According to BLYP, orthorhombic Co3Mn4Ni (space group Fmm2, no. 42) has a near-Fermi-level density of states (DOS, window half-width ≈ 0.4 eV) of 1.285 states/eV per atom.

According to r2SCAN, neutral Zr_Se (4-fold site) in rhombohedral ScSe8Zr4 (space group R-3m, no. 166) (26-atom supercell) has a near-Fermi-level density of states (DOS, window half-width ≈ 0.4 eV) of 0.464 states/eV per atom.

According to r2SCAN, monoclinic Mn3O8Te (space group C2/m, no. 12) (remark: not the ground state) has a near-Fermi-level density of states (DOS, window half-width ≈ 0.4 eV) of 0.168 states/eV per atom, a degree of spin polarisation around EF of 97.17 % and a maximum site-projected spin moment of 3.323 μB.

According to BEEF-vdW, Nb_W (site 2 of 2) in hexagonal Cr2N5W3 (space group P-6m2, no. 187) (1 out of 12) has a near-Fermi-level density of states (DOS, window half-width ≈ 0.4 eV) of 0.734 states/eV per atom.

At the AM05 level, trigonal Mo5N8Ta2W (space group P3m1, no. 156) shows a near-Fermi-level density of states (DOS, window half-width ≈ 0.4 eV) of 0.362 states/eV per atom.

At the HISS level, neutral V_Sr (3-fold site) in tetragonal As2BiSr5 (space group I4/mcm, no. 140) (32-atom supercell) shows a near-Fermi-level density of states (DOS, window half-width ≈ 0.4 eV) of 0.218 states/eV per atom.

At the PBEsol level, Zn_Cu in triclinic Au5Cu2InSn8 (space group P-1, no. 2) (1 out of 4) shows a near-Fermi-level density of states (DOS, window half-width ≈ 0.4 eV) of 0.379 states/eV per atom.

At the r2SCAN level, monoclinic AlGaInMn3 (space group Pm, no. 6) shows a near-Fermi-level density of states (DOS, window half-width ≈ 0.4 eV) of 0.577 states/eV per atom, a degree of spin polarisation around EF of -39.82 %, a maximum site-projected spin moment of 3.559 μB and an energy of mixing ΔE_mix (reference states: Mn3Ga2Al and Mn3In2Al, both in space group Cmmm) of 28.13 meV atom⁻¹.

According to r2SCAN+rVV10, Co_Pd (site 1 of 3) in orthorhombic As3InPd4Sr2 (space group C222, no. 21) (1 out of 12) has a near-Fermi-level density of states (DOS, window half-width ≈ 0.4 eV) of 0.496 states/eV per atom, a degree of spin polarisation around EF of -1.42 %, a total magnetic moment per cell of 2.011 μB and a maximum site-projected spin moment of 1.823 μB.

At the rev-vdW-DF2 level, Hf2Fe2IrRhIn2 (space group P-4m2) shows a near-Fermi-level density of states (DOS, window half-width ≈ 0.4 eV) of 0.438 states/eV per atom.

According to HSE12s, Ca_Sr in rhombohedral MgPdSrZn (space group R3m, no. 160) (1 out of 13) has a near-Fermi-level density of states (DOS, window half-width ≈ 0.4 eV) of 0.440 states/eV per atom.

At the r2SCAN level, As_S (site 2 of 2) in monoclinic Cu2HgS3SnTe (space group Cm, no. 8) (1 out of 12) shows a near-Fermi-level density of states (DOS, window half-width ≈ 0.4 eV) of 0.290 states/eV per atom.

According to HISS, orthorhombic MoSiTi (space group Pnma, no. 62) has a near-Fermi-level density of states (DOS, window half-width ≈ 0.4 eV) of 0.332 states/eV per atom.

According to HSE06, Sb substituting for Sc in AlB2-type ScB2 (space group P6/mmm) (1 in 8) has a near-Fermi-level density of states (DOS, window half-width ≈ 0.4 eV) of 0.240 states/eV per atom.

According to PBEsol, orthorhombic AgNi5Rh3 (space group Fmm2, no. 42) has a near-Fermi-level density of states (DOS, window half-width ≈ 0.4 eV) of 1.481 states/eV per atom, a degree of spin polarisation around EF of -30.63 % and a maximum site-projected spin moment of 0.725 μB.

According to PBEsol, orthorhombic Au5InPdSb (space group Amm2, no. 38) has a near-Fermi-level density of states (DOS, window half-width ≈ 0.4 eV) of 0.327 states/eV per atom, a G_VRH of 19.68 GPa, an isotropic Young's modulus in the Voigt–Reuss–Hill (VRH) scheme of 56.40 GPa, a maximum zone-centre vibrational frequency of the computational cell of 148.0 cm^-1, an energy of mixing ΔE_mix (reference states: Pd6InSb and Au6InSb, both in space group P-6m2) of -13.73 meV atom⁻¹ and a Poisson's ratio (Voigt–Reuss–Hill average) of 0.433.